Calculated properties

With r²SCAN, we obtain for Zr3IrCu2 [Cmmm] a colour CIELAB (L*) of 79, a colour CIELAB (a*) of 0.00, a colour CIELAB (b*) of 15 and a colour CIELAB (C*) of 15.

Calculations on Au2ScY3 [Pmc21] with r²SCAN yield a colour CIELAB (L*) of 76, a colour CIELAB (a*) of 0.00, a colour CIELAB (b*) of 7 and a colour CIELAB (C*) of 7.